Computed values

DFT (r2SCAN) run on AgInSe₂ in R-3m, #166, Bi_Se, 7.14% Bi finished: DOS within ~0.4 eV of E_F = 0.313 states/eV per atom
hybrid DFT (HSE06) run on Cs2BaCd2Se4 in C2/m finished: calculated smallest valence-to-conduction band gap at the same k-point = 2.382 eV